Computed values

MACE-MPA-0+D3(BJ) (machine-learned potential) predicts that tetragonal YLuIn₂O₆ (No. 121) (remark: without LO-TO splitting) has a highest phonon wavenumber at q = 0 (without LO–TO splitting) of 834 cm-1.